r²SCAN run on Zr2Pd2LiAg (No. 38) (remark: doubtful: the cell and its end members may not have kept one structure) finished: E_mix (ref. ZrPdAg and ZrPdLi, both I4mm) = -18.52 meV per atom